Crystal & Theory & Remark & 300 °C reverse rate constant per site at unit coverages, log10(k/s⁻¹) \\
\hline
dissociation of adsorbed CH3C(CH3)N into CH3C(CH2)N* and H* on Si-terminated TaSi2(10-12) & harmonic transition-state theory on optB88-vdW//rev-vdW-DF2 & the same calculation in rev-vdW-DF2 missed its lab check on barriers; the surface itself rearranges & 3.8 \\